Computed values

HSE06 run on near-interface indium vacancy at the Al2O3/In0.5Ga0.5As(001) interface with cation termination, 9.3 Å into the In0.5Ga0.5As from interface 2, the lower cation-terminated (001) face of In0.5Ga0.5As against Al2O3, at a site bonded to 4 As (remark: one site in one model; one charge is only metastable; this method missed its lab check) finished: vertical CTL from q = -2 to q = -3 with respect to the In0.5Ga0.5As VBM = 0.93 eV, reorganisation energy released in charge state -3 after vertical charge transition from -2 = 0.29 eV, vertical CTL from q = -3 to q = -2 with respect to the In0.5Ga0.5As VBM = 0.46 eV, reorganisation energy released in charge state -2 after vertical charge transition from -3 = 0.18 eV, mass-weighted displacement ΔQ between charge states -2 and -3 = 4.1 amu^½ Å